Crystal & Case & Theory & Remark & Result \\
\hline
out-diffusion of fluorine at the (111) face of molybdenum & the most weakly bound atom of an adsorbed layer of 9.7 F atoms/nm² (5 per cell), with the others left on the surface, from its most stable site 2.15 to 4.3 Å deep to that up to 2.15 Å deep & rev-vdW-DF2 + harmonic transition-state theory & not checked against measurements; metastable, as a structure with another adatom moved lies lower & lg(k/s⁻¹) at 200 °C 10.5; lg(k/s⁻¹) at 300 °C 10.9; lg(k/s⁻¹) at 400 °C 11.3 \\
out-diffusion of boron at the (110) face of tungsten & 1.8 B atoms/nm², from its most stable site up to 2.15 Å deep to that on the surface & r2SCAN+rVV10 + harmonic transition-state theory on rescaled rev-vdW-DF2 geometries and vibrations & not checked against measurements; a lower route may have been missed & lg(k/s⁻¹) at 200 °C -1.8; lg(k/s⁻¹) at 300 °C 0.9; lg(k/s⁻¹) at 400 °C 2.7 \\
B diffusion in Ru toward the stepped (10-15) surface & 1.0 B atoms/nm², from its most stable site up to 2.15 Å deep to that on the surface & rev-vdW-DF2 + harmonic transition-state theory & not checked against measurements; the highest saddle may be that of a move along the surface; the saddle leads to a state with a displaced host atom & lg(k/s⁻¹) at 200 °C 4.4; lg(k/s⁻¹) at 300 °C 6.0; lg(k/s⁻¹) at 400 °C 7.0 \\
B diffusion into the Si/Ti-terminated TiSi(210) surface & axes b < c < a, 1.0 B atoms/nm², from its most stable site up to 2.15 Å deep to that 2.15 to 4.3 Å deep & rev-vdW-DF2 + harmonic transition-state theory & not checked against measurements; run without spin, though it may be magnetic; a host atom moved far off its site & lg(k/s⁻¹) at 200 °C -18.0; lg(k/s⁻¹) at 300 °C -12.7; lg(k/s⁻¹) at 400 °C -8.9 \\
amorphous Si52N56H16 (a model of Si-rich SiN:H at 13 at.% H concentration) & reaction Si-H + HCl → Si-Cl + H2 of one molecule with one Si-H bond, at one 1.49 Å bond picked as typical, with the attacked Si bonded to 1 H, 1 N and 2 Si, and the leaving H to 1 Si & transition-state theory on r2SCAN+rVV10 & not checked against measurements; the glass is a bond-switching model; may be several orders of magnitude too high; no tunnelling or back reaction & log₁₀ k (k in s⁻¹, from the reactant complex, 25 °C) -11.8; log10 of the reaction rate per bond in s⁻¹ at 25 °C, in equilibrium with the gas at 1 bar -18.1 \\
outward F diffusion at Al-terminated θ-CuAl2(001) & the most weakly bound atom of an adsorbed layer of 5.5 F atoms/nm² (4 per cell), with the others left on the surface, from its most stable site up to 2.15 Å deep to that on the surface & r2SCAN+rVV10 + harmonic transition-state theory on rescaled rev-vdW-DF2 geometries and vibrations & not checked against measurements; the saddle leads to a state with another adatom moved & lg(k/s⁻¹) at 200 °C 5.5; lg(k/s⁻¹) at 300 °C 6.8; lg(k/s⁻¹) at 400 °C 7.8 \\
inward diffusion of P at the Si-terminated tetragonal WSi2(112) surface & 1.2 P atoms/nm², from its most stable site on the surface to that up to 2.15 Å deep & BEEF-vdW + harmonic transition-state theory on rescaled rev-vdW-DF2 geometries and vibrations & not checked against measurements; rough, as the saddle is mainly a motion of other atoms; the saddle leads to a state with a displaced host atom & lg(k/s⁻¹) at 200 °C -38.1; lg(k/s⁻¹) at 300 °C -29.3; lg(k/s⁻¹) at 400 °C -23.0 \\
out-diffusion of fluorine at the (110) face of rhodium & 1.6 F atoms/nm², from its most stable site up to 2.15 Å deep to that on the surface & RPBE + harmonic transition-state theory on rescaled rev-vdW-DF2 geometries and vibrations & not checked against measurements; a host atom moved far off its site; the saddle leads to a state with a displaced host atom & lg(k/s⁻¹) at 200 °C 9.5; lg(k/s⁻¹) at 300 °C 10.1; lg(k/s⁻¹) at 400 °C 10.5 \\
outward diffusion of O at the Si-terminated C49-TiSi2(021) surface & axes a < c < b, the most weakly bound atom of an adsorbed layer of 4.9 O atoms/nm² (4 per cell), with the others left on the surface, from its most stable site 2.37 to 4.73 Å deep to that up to 2.37 Å deep & rev-vdW-DF2 + harmonic transition-state theory & not checked against measurements; the real surface would probably be partly covered by its own adatoms & lg(k/s⁻¹) at 200 °C 6.5; lg(k/s⁻¹) at 300 °C 7.6; lg(k/s⁻¹) at 400 °C 8.4 \\
inward diffusion of F on N-terminated ε-TaN (10-11) & the most weakly bound atom of an adsorbed layer of 4.8 F atoms/nm² (4 per cell), with the others left on the surface, from its most stable site on the surface to that up to 2.15 Å deep & RPBE + harmonic transition-state theory on rescaled rev-vdW-DF2 geometries and vibrations & not checked against measurements; the saddle leads to a state with a displaced host atom & lg(k/s⁻¹) at 200 °C -32.3; lg(k/s⁻¹) at 300 °C -24.4; lg(k/s⁻¹) at 400 °C -18.8 \\
outward diffusion of F at the Al/Ru-terminated RuAl(110) surface & the most weakly bound atom of an adsorbed layer of 5.3 F atoms/nm² (4 per cell), with the others left on the surface, from its most stable site up to 2.15 Å deep to that on the surface & BEEF-vdW + harmonic transition-state theory on rescaled rev-vdW-DF2 geometries and vibrations & not checked against measurements; almost no barrier, so only a formal rate & lg(k/s⁻¹) at 200 °C 13.0; lg(k/s⁻¹) at 300 °C 13.1; lg(k/s⁻¹) at 400 °C 13.1 \\
outward diffusion of B at the Al-terminated NiAl(100) surface & 1.5 B atoms/nm², from its most stable site up to 2.15 Å deep to that on the surface & RPBE + harmonic transition-state theory on rescaled rev-vdW-DF2 geometries and vibrations & not checked against measurements; a host atom moved far off its site; metastable, as a structure with a displaced host atom lies lower; the saddle leads to a state with a displaced host atom & lg(k/s⁻¹) at 200 °C 9.4; lg(k/s⁻¹) at 300 °C 10.0; lg(k/s⁻¹) at 400 °C 10.5 \\